crystal	symmetry	case	theory	calculated minimum direct band gap [eV]
LiScCoH₅	P4/nmm, tetragonal	under biaxial strain of -3% in the (001) plane	TPSS	0.340